Calculated properties

SrRhIrGe2 in I-4m2; DFT-PBEsol; resistivity times mean free path, ρλ (in the basal plane) 26.42 10⁻¹⁶ Ω m²; resistivity times mean free path, ρλ (along c) 15.35 10⁻¹⁶ Ω m²; Poisson's ratio (Hill average) 0.233; longitudinal speed of sound in a polycrystal 4.556 km/s; transverse speed of sound in a polycrystal 2.688 km/s; elastic Debye temperature 334.8 K
monoclinic Ag2CdGeTe2Se2 in C2, under biaxial strain of -1.5% in the (100) plane; PET-OMAD-S (machine-learned potential); energy relative to the unstrained cell 1.725 meV/atom; mean in-plane stress, positive in tension -0.648 GPa
monoclinic HfSnS2Se2 in Cm; r2SCAN+D3(BJ); shortest distance from Sn to its first shell of neighbours 2.596 Å; longest distance from Sn to its first shell of neighbours 2.716 Å
trigonal ZnHgTe2 in P3m1, under biaxial strain of +3% in the (11-20) plane; Stillinger-Weber (force field); energy relative to the unstrained cell 12.21 meV/atom; mean in-plane stress, positive in tension 2.027 GPa
SrCr2C2 in I4/mmm, -1% biaxial strain in the (001) plane; DFT-PBEsol; magnetic moment 0.11 μB per atom
orthorhombic Ta2NbTiS8 in Pmm2; HSE06+D3(BJ) (remark: doubtful: the cell isn't fully relaxed); volume 18.4 Å³ per atom
tetragonal V4NbC4 in I4/m; DFT (r2SCAN); density of states within about 0.2 eV of the Fermi level 0.666 states/eV per atom
tetragonal Hf2Ge in I4/mcm, +4.5% shear, axes [001] and [110]; DFT (r2SCAN); mean distance to the nearest neighbour 2.743 Å; shortest distance from Hf to its first shell of neighbours 2.780 Å; longest distance from Hf to its first shell of neighbours 3.535 Å
K3Au3P2 in R-3m; hybrid DFT (HSE06); calculated smallest direct gap 1.716 eV
orthorhombic Mg2CdHgS2Se2 in Pmm2; PET-OMAD-S (machine-learned potential); shear modulus (Hill average) 14.65 GPa; Young's modulus (Hill average) 40.20 GPa; highest zone-centre vibration of the computed cell 336.4 cm⁻¹; energy of mixing from Cd3HgS2Se2 and Mg3HgS2Se2 in the Pmm2 structure 0.743 meV/atom; Poisson's ratio (Hill average) 0.372; longitudinal speed of sound in a polycrystal 3.882 km/s
NbTa2Mo in Fm-3m; DFT (r2SCAN); density 13.25 g/cm³; mean distance to the nearest neighbour 2.820 Å; lattice constant a 6.512 Å; mean distance from the Ta site to its 8 nearest neighbours 2.820 Å
TaNbN2 in Amm2; hybrid DFT (HSE06); density of states within about 0.4 eV of the Fermi level 0.133 states/eV per atom; energy of mixing from NbN and TaN in the P63/mmc structure -6.518 meV/atom
MnAu4 in I4/m; DFT (r2SCAN); lowest optical phonon at the zone centre (negative if imaginary) 58.37 cm⁻¹
Ba2SrCl6 in P-62m; r2SCAN+D3(BJ); formation energy -3.00 eV per atom
rhombohedral LaSc3O6 in R-3; HLE17; hole mass (harmonic mean over directions) 2.526 m_e
Sc4RuCo in I422; DFT (r2SCAN); volume 19.2 Å³ per atom